DFT results

compound, space group, case, functional, cell volume per atom [Å³/atom]
CaSnO2S, P4mm, -, DFT-PBEsol, 16.9
Ge3 Ni1 Pd2 Ti3, "Amm2, No. 38", +3% uniaxial strain along [100], DFT-r2SCAN, 15.1